DFT results

HfZrSnSe6 (space group P3m1), -1% biaxial strain in the (0001) plane / PBE+D3(BJ) / unit-cell parameter a 3.725 Å / unit-cell edge length c 18.29 Å / mass per unit volume 6.514 g cm⁻³ / average nearest-neighbor distance 2.684 Å / shortest Hf–neighbor distance in the first coordination shell 2.668 Å / maximum first-shell Hf–neighbour separation r_max 2.669 Å
MgZn2Se3 (space group Imm2), +4.5% uniaxial strain along [001] / r²SCAN / unit-cell parameter a 3.999 Å / b-axis length 12.00 Å / unit-cell edge length c 6.028 Å / mass per unit volume 4.499 g cm⁻³ / average nearest-neighbor distance 2.482 Å / shortest Se–neighbor distance in the first coordination shell 2.464 Å